DFT results

Within RPBE//r²SCAN+rVV10, the reaction O-H* + GeI4 → O-GeI3* + HI (first ligand exchange) on hydroxylated m-HfO2(-111) slab carrying 2.3 terminal OH and 2.3 bridging OH groups per square nanometre (simulation cell of area 1.31 nm²) (remark: r2SCAN+rVV10 missed its lab check on barriers; the saddle may be that of another motion) is found to have an activation barrier (largest rise from a minimum to a saddle) of 0.64 eV, a transition-state energy (relative to the separated reactants) of 1.09 eV, a reverse barrier (from an intermediate) of 0.35 eV and an overall barrier (largest rise from any state to a later one, desorption included) of 1.09 eV.